formula	symmetry	case	theory	remark	result
A15 Cr3Rh	-	point defect Fe_Cr, 1 in 24	r2SCAN	doubtful	spin polarisation near the Fermi level 4.26 %; net spin moment of the cell 4.931 μB; largest spin moment on one atom 2.780 μB
AsBa3Na3Sb2	-	(10-10) thin film, about 7 Å thick (on the ordered crystal's own axes), with Ca for the outermost Ba	PBEsol+D3	-	electron affinity 2.89 eV
Ga5Hf2Mo	I4/mmm, #139	neutral point defect Ga_Mo, 32-atom cell	PBEsol+DMFT	-	largest lasting moment of a d shell in the paramagnet 0.241 μB; largest instantaneous moment of a d shell 1.736 μB
AlAu2BaGa	I-4m2, #119	-	r²SCAN+D3(BJ)-ATM+SOC	-	formation energy -0.65 eV/atom